Computed values

Q: What does PBE0-D4//rev-vdW-DF2 give for solid Re(Et)O3 (molecular crystal, space group P21/c, 4 formula units per primitive cell) (remark: the same calculation in rev-vdW-DF2 missed its lab check on differences between like compounds; melting and decomposition are ignored; this method overstates metal-organics' vapor pressures, on average over tenfold)?
A: The log10 vapour pressure (Pa) at -50 °C is -2.5, the log10 vapour pressure (Pa) at 0 °C is 0.6, the log10 vapour pressure (Pa) at 25 °C is 1.8, the log10 vapour pressure (Pa) at 50 °C is 2.8 and the sublimation temperature at 1 Torr vapor pressure is 306 K.

Q: What does PBE0-D4//rev-vdW-DF2 give for solid Cd2(C12H28NP2Se2)2(Me)2 (C12H28NP2Se2 has SMILES CC(C)P(=[Se])(N=P([Se-])(C(C)C)C(C)C)C(C)C) (molecular crystal, space group P-1, 1 formula unit per primitive cell) (remark: the same calculation in rev-vdW-DF2 missed its lab check on differences between like compounds; melting and decomposition are ignored; this method overstates metal-organics' vapor pressures, on average over tenfold)?
A: The log10 vapour pressure (Pa) at 25 °C is -5.2, the log10 vapour pressure (Pa) at 150 °C is 1.6, the log10 vapour pressure (Pa) at 200 °C is 3.4, the log10 vapour pressure (Pa) at 250 °C is 4.7 and the sublimation temperature at 1 Torr vapor pressure is 436 K.

Q: What does r2SCAN+rVV10//rev-vdW-DF2 give for solid Li2(diglyme)(hfac)2(H2O) (molecular crystal, space group P-1, 2 formula units per primitive cell, an ordered model of a disordered crystal) (remark: the same calculation in rev-vdW-DF2 missed its lab check on differences between like compounds; melting and decomposition are ignored; a very soft mode may overstate the entropy and pressure)?
A: The log10 vapour pressure (Pa) at 25 °C is -12.6, the log10 vapour pressure (Pa) at 150 °C is -2.7, the log10 vapour pressure (Pa) at 200 °C is -0.2, the log10 vapour pressure (Pa) at 250 °C is 1.8 and the sublimation temperature at 1 Torr vapor pressure is 534 K.

Task: estimate the r2SCAN+rVV10//rev-vdW-DF2 result for solid K4(OSiMe3)4 (molecular crystal, space group F-43c, 2 formula units per primitive cell) (remark: the same calculation in rev-vdW-DF2 missed its lab check on differences between like compounds; melting and decomposition are ignored).
Answer: log10 vapour pressure (Pa) at 25 °C -11.1, log10 vapour pressure (Pa) at 175 °C -0.2, log10 vapour pressure (Pa) at 225 °C 2.0, log10 vapour pressure (Pa) at 275 °C 3.7 and sublimation temperature at 1 Torr vapor pressure 502 K